Compound & Space group & Theory & Electronic DOS in a window of about ±0.4 eV centered on the Fermi energy [states/eV per atom] \\
\hline
HfIrCuAl & Imm2, No. 44 & r²SCAN & 0.534 \\